First-principles data

Calculations on an In atom (neighbours O at 2.09, 2.14, 2.14, 2.18, 2.19 and 2.47 Å; nearest metal In at 3.24 Å; 4.74 Å from the defect) at an O vacancy holding one H (charge 0; as H on metal; the missing O was bonded to 2 In and 1 Ga; nearest metals In at 2.0 Å, In at 2.1 Å, In at 3.4 Å, In at 3.5 Å and In at 3.7 Å) in indium gallium oxide (amorphous, 3 In per 1 Ga) with r²SCAN (remark: not checked against measurements; a learned potential made the glass; this method's Ga and In couplings were 30 to 70% too small in two measured radicals; the isotropic part lacks core polarization; this form is never the stable one in HSE06) yield an isotropic hyperfine parameter a for In-115 of 60.5 MHz, a ¹¹⁵In hyperfine coupling tensor principal component (smallest in magnitude) of 57.3 MHz, a ¹¹⁵In A-tensor principal value (middle by absolute value) of 58.1 MHz and a ¹¹⁵In hyperfine coupling tensor principal component (largest in magnitude) of 66.1 MHz.
With r²SCAN, we obtain for an In atom (neighbours O at 2.02, 2.09, 2.11, 2.17 and 2.22 Å; nearest metal Zn at 3.04 Å; 4.54 Å from the defect) at interstitial H (charge 0; as H on metal; nearest metals Zn at 1.7 Å, Zn at 1.9 Å, In at 2.7 Å, Ga at 2.9 Å and Ga at 3.1 Å) in a-InGaZnO₄ (cooling rate 270 K/ps) (remark: a learned potential made the glass; the structure isn't a minimum in HSE06; this method's Ga and In couplings were 30 to 70% too small in two measured radicals; the isotropic part lacks core polarization; this form is never the stable one in HSE06) an isotropic hyperfine parameter a for In-115 of -32.7 MHz, a ¹¹⁵In hyperfine coupling tensor principal component (smallest in magnitude) of -30.7 MHz, a ¹¹⁵In A-tensor principal value (middle by absolute value) of -33.2 MHz and a ¹¹⁵In hyperfine coupling tensor principal component (largest in magnitude) of -34.2 MHz.
Calculations on an In atom (neighbours O at 2.07, 2.08, 2.11, 2.14 and 2.19 Å; nearest metal Ga at 3.14 Å; 5.97 Å from the defect) at an O vacancy holding one H (charge 0; as H on metal; the missing O was bonded to 1 In and 2 Ga; nearest metals In at 2.0 Å, Zn at 2.2 Å, In at 3.1 Å, Ga at 3.2 Å and Ga at 3.2 Å) in In-Ga-Zn oxide (amorphous, 2:3:1 metal atomic ratio) with HSE06 on r²SCAN geometries (remark: not checked against measurements; a learned potential made the glass; this method's Ga and In couplings were 30 to 70% too small in two measured radicals; the isotropic part lacks core polarization; this form is never the stable one in HSE06) yield an isotropic hyperfine parameter a for In-115 of 30.4 MHz, a ¹¹⁵In hyperfine coupling tensor principal component (smallest in magnitude) of 29.4 MHz, a ¹¹⁵In A-tensor principal value (middle by absolute value) of 30.3 MHz and a ¹¹⁵In hyperfine coupling tensor principal component (largest in magnitude) of 31.4 MHz.
Calculations on an In atom (neighbours O at 2.14, 2.14, 2.19, 2.19, 2.20 and 2.31 Å; nearest metal Zn at 3.03 Å; 4.34 Å from the defect) at an O vacancy (charge +1; the missing O was bonded to 3 In; nearest metals In at 1.8 Å, In at 2.3 Å, In at 3.4 Å, In at 3.6 Å and In at 3.7 Å) in amorphous In-Zn oxide (In:Zn = 2:1) with r²SCAN (remark: not checked against measurements; a learned potential made the glass; it may ionize in a larger cell; this method's Ga and In couplings were 30 to 70% too small in two measured radicals; the isotropic part lacks core polarization; this form is never the stable one in HSE06) yield an isotropic hyperfine parameter a for In-115 of 103 MHz, a ¹¹⁵In hyperfine coupling tensor principal component (smallest in magnitude) of 100 MHz, a ¹¹⁵In A-tensor principal value (middle by absolute value) of 100 MHz and a ¹¹⁵In hyperfine coupling tensor principal component (largest in magnitude) of 109 MHz.
Calculations on an In atom (neighbours O at 2.02, 2.07, 2.09, 2.13 and 2.21 Å; nearest metal In at 3.08 Å; 5.3 Å from the defect) at an O vacancy (charge +1; the missing O was bonded to 2 In and 2 Ga; nearest metals Ga at 1.8 Å, Ga at 1.9 Å, In at 2.6 Å, In at 2.9 Å and Ga at 3.4 Å) in amorphous In-Ga oxide (In:Ga = 2:1) with HSE06 on r²SCAN geometries (remark: not checked against measurements; a learned potential made the glass; this method's Ga and In couplings were 30 to 70% too small in two measured radicals; the isotropic part lacks core polarization; this form is never the stable one in HSE06) yield an isotropic hyperfine parameter a for In-115 of 56.8 MHz, a ¹¹⁵In hyperfine coupling tensor principal component (smallest in magnitude) of 53.3 MHz, a ¹¹⁵In A-tensor principal value (middle by absolute value) of 53.6 MHz and a ¹¹⁵In hyperfine coupling tensor principal component (largest in magnitude) of 63.4 MHz.
With HSE06 on r²SCAN geometries, we obtain for an In atom (neighbours O at 2.09, 2.13, 2.15, 2.20 and 2.22 Å; nearest metal Zn at 2.95 Å; 4.9 Å from the defect) at an O vacancy (charge +1; the missing O was bonded to 2 In and 2 Zn; nearest metals In at 2.0 Å, Zn at 2.1 Å, In at 2.2 Å, Zn at 2.9 Å and Zn at 3.5 Å) in amorphous In-Zn oxide (In:Zn = 1:2) (remark: not checked against measurements; a learned potential made the glass; it may ionize in a larger cell; this method's Ga and In couplings were 30 to 70% too small in two measured radicals; the isotropic part lacks core polarization; this form is never the stable one in HSE06) an isotropic hyperfine parameter a for In-115 of 104 MHz, a ¹¹⁵In hyperfine coupling tensor principal component (smallest in magnitude) of 102 MHz, a ¹¹⁵In A-tensor principal value (middle by absolute value) of 102 MHz and a ¹¹⁵In hyperfine coupling tensor principal component (largest in magnitude) of 106 MHz.
With HSE06 on r²SCAN geometries, we obtain for an In atom (neighbours O at 2.10, 2.11, 2.14 and 2.18 Å; nearest metal Zn at 2.81 Å; 2.06 Å from the defect) with the most spin in its sphere at an O vacancy (charge +1; the missing O was bonded to 3 In and 1 Zn; nearest metals Zn at 1.9 Å, In at 2.1 Å, In at 2.4 Å, In at 2.7 Å and Zn at 3.6 Å) in In-Ga-Zn oxide (amorphous, 1:1:2 metal atomic ratio) (remark: not checked against measurements; a learned potential made the glass; it may ionize in a larger cell; this method's Ga and In couplings were 30 to 70% too small in two measured radicals; the isotropic part lacks core polarization; this form is never the stable one in HSE06) an isotropic hyperfine parameter a for In-115 of 3965 MHz, a ¹¹⁵In hyperfine coupling tensor principal component (smallest in magnitude) of 3892 MHz, a ¹¹⁵In A-tensor principal value (middle by absolute value) of 3897 MHz and a ¹¹⁵In hyperfine coupling tensor principal component (largest in magnitude) of 4107 MHz.
With HSE06 on r²SCAN geometries, we obtain for an In atom (neighbours O at 2.07, 2.08, 2.12, 2.14 and 2.18 Å; nearest metal Zn at 2.87 Å; 5.19 Å from the defect) at an O vacancy holding one H (charge 0; as H on metal; the missing O was bonded to 1 In and 2 Ga; nearest metals Ga at 1.9 Å, In at 2.6 Å, Ga at 2.7 Å, In at 3.0 Å and In at 3.6 Å) in In-Ga-Zn oxide (amorphous, 1:2:1 metal atomic ratio) (remark: not checked against measurements; a learned potential made the glass; this method's Ga and In couplings were 30 to 70% too small in two measured radicals; the isotropic part lacks core polarization; this form is never the stable one in HSE06) an isotropic hyperfine parameter a for In-115 of 44.1 MHz, a ¹¹⁵In hyperfine coupling tensor principal component (smallest in magnitude) of 38.1 MHz, a ¹¹⁵In A-tensor principal value (middle by absolute value) of 39.3 MHz and a ¹¹⁵In hyperfine coupling tensor principal component (largest in magnitude) of 55.0 MHz.
With LAK on r²SCAN geometries, we obtain for an In atom (neighbours O at 2.08, 2.19, 2.20, 2.21 and 2.25 Å; nearest metal Zn at 3.01 Å; 5.06 Å from the defect) at an O vacancy (charge +1; the missing O was bonded to 2 In and 1 Ga; nearest metals In at 1.9 Å, In at 2.0 Å, Ga at 2.8 Å, In at 3.2 Å and In at 4.0 Å) in amorphous In-Ga-Zn oxide (In:Ga:Zn = 4:1:1) (remark: not checked against measurements; a learned potential made the glass; it may ionize in a larger cell; the isotropic part lacks core polarization; this form is never the stable one in HSE06) an isotropic hyperfine parameter a for In-115 of 71.6 MHz, a ¹¹⁵In hyperfine coupling tensor principal component (smallest in magnitude) of 70.4 MHz, a ¹¹⁵In A-tensor principal value (middle by absolute value) of 70.6 MHz and a ¹¹⁵In hyperfine coupling tensor principal component (largest in magnitude) of 73.8 MHz.
Calculations on an In atom (neighbours O at 2.05, 2.08, 2.12, 2.25 and 2.47 Å; nearest metal Zn at 2.94 Å; 6.4 Å from the defect) at an O vacancy holding one H (charge 0; as H on metal; the missing O was bonded to 3 In and 1 Zn; nearest metals Zn at 1.9 Å, In at 2.5 Å, Zn at 2.6 Å, In at 2.6 Å and In at 2.8 Å) in In-Ga-Zn oxide (amorphous, 5:1:6 metal atomic ratio) with r²SCAN (remark: not checked against measurements; a learned potential made the glass; the structure isn't a minimum in HSE06; it may ionize in a larger cell; this method's Ga and In couplings were 30 to 70% too small in two measured radicals; the isotropic part lacks core polarization; this form is never the stable one in HSE06) yield an isotropic hyperfine parameter a for In-115 of 141 MHz, a ¹¹⁵In hyperfine coupling tensor principal component (smallest in magnitude) of 140 MHz, a ¹¹⁵In A-tensor principal value (middle by absolute value) of 141 MHz and a ¹¹⁵In hyperfine coupling tensor principal component (largest in magnitude) of 143 MHz.
Calculations on an In atom (neighbours O at 2.09, 2.10, 2.16, 2.17 and 2.18 Å; H at 2.03 Å; nearest metal Zn at 2.99 Å; 2.03 Å from the defect) at an O vacancy holding two H (charge +1; as two H on metals; the missing O was bonded to 2 In and 2 Zn; nearest metals Zn at 1.8 Å, Zn at 2.4 Å, In at 2.5 Å, In at 2.6 Å and Zn at 2.7 Å) in indium zinc oxide (amorphous, 1 In per 3 Zn) with HSE06 on r²SCAN geometries (remark: a learned potential made the glass; the structure isn't a minimum in HSE06; this method's Ga and In couplings were 30 to 70% too small in two measured radicals; the isotropic part lacks core polarization; this form is never the stable one in HSE06) yield an isotropic hyperfine parameter a for In-115 of -143 MHz, a ¹¹⁵In hyperfine coupling tensor principal component (smallest in magnitude) of -97.0 MHz, a ¹¹⁵In A-tensor principal value (middle by absolute value) of -164 MHz and a ¹¹⁵In hyperfine coupling tensor principal component (largest in magnitude) of -168 MHz.
Calculations on an In atom (neighbours O at 2.01, 2.04, 2.16, 2.17 and 2.38 Å; nearest metal Ga at 3.00 Å; 2.17 Å from the defect) at an O vacancy (charge +1; the missing O was bonded to 1 In and 2 Ga; nearest metals Ga at 1.8 Å, Ga at 1.9 Å, In at 2.2 Å, Ga at 3.0 Å and Ga at 3.2 Å) in In-Ga-Zn oxide (amorphous, 1:4:1 metal atomic ratio) with r²SCAN (remark: not checked against measurements; a learned potential made the glass; this method's Ga and In couplings were 30 to 70% too small in two measured radicals; the isotropic part lacks core polarization; this form is never the stable one in HSE06) yield an isotropic hyperfine parameter a for In-115 of 153 MHz, a ¹¹⁵In hyperfine coupling tensor principal component (smallest in magnitude) of 145 MHz, a ¹¹⁵In A-tensor principal value (middle by absolute value) of 146 MHz and a ¹¹⁵In hyperfine coupling tensor principal component (largest in magnitude) of 170 MHz.